Computed values

Calculations on CuGa₃As₂Se₂ (No. 115) with PET-OMAD-S (machine-learned potential) yield a volume per atom of 22.1 Å^3/atom.